Computed values

Calculations on gaseous InF(C2H5)2 with r²SCAN+rVV10 yield an energy of dimerization per dimer, negative for a bound dimer of -2.10 eV.